First-principles data

Within r2SCAN meta-GGA, Ga8Al in I4/mmm is found to have a main component Vzz of the EFG tensor at Al of -1.23 ×10²¹ V/m², an EFG asymmetry parameter η at the Al site of 0.00, an Al quadrupolar coupling constant CQ (absolute value) of 4.37 MHz and a highest NQR transition frequency for Al of 1.31 MHz.
Within r2SCAN+rVV10, Tl4O3 in P21/m is found to have a linear pressure coefficient of Eg of -129 meV/GPa, a computed change in band gap per unit volumetric strain of 4.03 eV, a computed volume deformation potential of the minimum direct band gap of 3.25 eV and an incompressibility K of 31.2 GPa.
Na3Sr3SbP2 in P-62m was studied in r2SCAN+rVV10, where its CBM effective mass equals 0.31 mₑ.
Within r2SCAN meta-GGA, Y2Ni4GaGe3 in No. 115 is found to have a minimum Ni–Ge interatomic distance of 2.32 Å, a minimum Ni–Ga interatomic distance of 2.38 Å and a minimum Y–Ni interatomic distance of 3.08 Å.
Within r2SCAN meta-GGA, ScCrRu4Ga2 in No. 123 is found to have a mean interband ε″ (800–2500 nm) of 34.
Ca2LaZn2In2 in No. 166 was studied in r2SCAN meta-GGA, where its unscreened intraband plasma energy equals 2.69 eV, its lowest principal unscreened plasma frequency equals 2.35 eV, its energy of the lowest-lying plasmon equals 11.18 eV, its plasmonic FOM (−Re ε/Im ε) at 633 nm equals 0.30, its solar absorptance of an opaque sample equals 46 % and its visible light transmittance of a 10 nm film equals 31 %.
Sc4Ir2CuZn in No. 166 was studied in r2SCAN meta-GGA, where its mean interband ε″ (800–2500 nm) equals 29.
ZrCoGa5 in No. 123 was studied in r2SCAN meta-GGA, where its formation energy equals -0.4 eV atom⁻¹.